First-principles data

Hf5Ge2Si3O20 (space group I41/amd) / r2SCAN meta-GGA / volume 11 Å³ per atom
Zr4HfN5 (space group I4/m, no. 87), dilute solid solution of copper / r2SCAN meta-GGA / heat of solution of Cu 1.06 eV / heat of solution of Cu at saturation 1.06 eV / change of volume by one atom of Cu -0.5 Å³ / excess of the heat at saturation over that from the element 0.00 eV
LiCa2CeSeS3 (space group Cmcm) / r2SCAN meta-GGA / flatness of the equilibrium shape 1.1 / share of the equilibrium shape on its main form of face 49 % / mean surface energy of the equilibrium shape 0.62 J/m²
Ti2Sb3Se2S2 (space group P-1, no. 2) / r²SCAN+D4 / density 4.97 g/cm³ / energy above competing phases 19 meV/atom / states at Fermi level 0.22 per eV per atom
Ca2SrO3(1 3 1) surface (space group C2/m, no. 12) / r2SCAN meta-GGA / surface energy 0.7 J/m²
Y7As3Se6 (space group P-31m) / HSE06 hybrid DFT / computed least direct gap 1.98 eV / computed band gap with spin-orbit coupling 0.83 eV
Zr13Lu6N20 (space group R-3m, no. 166) / r2SCAN meta-GGA / density 8.59 g/cm³ / energy above competing phases 46 meV/atom / cohesive energy 6.95 eV/atom / states at Fermi level 0.23 per eV per atom
MgLi2SiTe4 (space group Pc, no. 7) / r2SCAN meta-GGA / volume 31 Å³ per atom